[r²SCAN] sodium iron iridium arsenide (Na3Fe2IrAs3) in Pmmn: modulus of elasticity in shear = 30 GPa, E-modulus = 76 GPa
[r²SCAN] vanadium nitride (VN) in P-43m, NSP calculation: modulus of elasticity in shear = 80.3 GPa, E-modulus = 222 GPa; vs experiment: VN (Fm-3m): shear modulus = 159 GPa (isotropic average); VN (NaCl type, Fm-3m): Young's modulus = 357 GPa
[r2SCAN+rVV10] As1 Se2 in P-1: modulus of elasticity in shear = 8 GPa, E-modulus = 19 GPa
[r²SCAN] PtAlO2 in R-3m: modulus of elasticity in shear = 123 GPa, E-modulus = 315 GPa
[r²SCAN] chromium niobium vanadium oxide (CrNb8VO7) in P4/mmm: modulus of elasticity in shear = 104 GPa, E-modulus = 271 GPa
[r²SCAN] Po1 Te3 Tl2 in R-3m: modulus of elasticity in shear = 9 GPa, E-modulus = 24 GPa
[r²SCAN] titanium iridium oxide (TiIr3O8) in Immm: modulus of elasticity in shear = 99.4 GPa, E-modulus = 267 GPa
[r2SCAN+U] Fe3OF7 in P2/m: modulus of elasticity in shear = 48 GPa, E-modulus = 126 GPa